(11-20)-oriented ordered Cd0.5Hg0.5Te surface (R3m, #160), t_film = 7.1 Å / GGA-PBE / surface energy per unit area 0.2 J/m^2
(10-10)-oriented C14 Be2Cr surface, t_film = 7.3 Å / GGA-PBE (remark: doubtful) / surface energy per unit area 3.4 J/m^2
Ge3C (R3m), (11-20) surface, 3.7 Å film / r²SCAN (remark: doubtful: it includes the strain energy of another functional's geometry) / surface energy per unit area 0.5 J/m^2
(100)-oriented NaMgF3 surface (Pnma, #62), t_film = 5.5 Å / GGA-PBEsol / surface energy per unit area 0.6 J/m^2
AuCu (P-6m2), (11-20) surface, 4.3 Å film / MACE-MPA-0 (machine-learned potential) / surface energy per unit area 0.9 J/m^2
(001)-oriented Na3HF2 surface (C2/m, #12), t_film = 12.7 Å / PW91 (remark: doubtful: it includes the strain energy of another functional's geometry) / surface energy per unit area 0.4 J/m^2
(100)-oriented Ni2GeNb surface (Pmmn, #59), t_film = 6.0 Å / GGA-PBEsol (remark: doubtful: it includes the strain energy of another functional's geometry) / surface energy per unit area 2.4 J/m^2
(111)-oriented vacancy-ordered double perovskite Cs2MoCl6 surface, t_film = 6.1 Å / r²SCAN (remark: doubtful: it includes the strain energy of another functional's geometry) / surface energy per unit area 0.1 J/m^2
(110)-oriented Si3C surface (Imm2, #44), t_film = 6.5 Å / DFT-LDA (remark: doubtful: it includes the strain energy of another functional's geometry) / surface energy per unit area 1.8 J/m^2
(010)-oriented ordered Ga0.2Al0.8Sb surface (Imm2, #44), t_film = 10.9 Å / PET-MAD-S 1.6 (machine-learned potential) / surface energy per unit area 0.7 J/m^2
(100)-oriented ThOSe surface (P4/nmm, #129), t_film = 10.0 Å / SevenNet-l3i5 (machine-learned potential) / surface energy per unit area 0.9 J/m^2
(110)-oriented CsCl-type MgSc surface, t_film = 12.6 Å / GGA-PBEsol / surface energy per unit area 1.2 J/m^2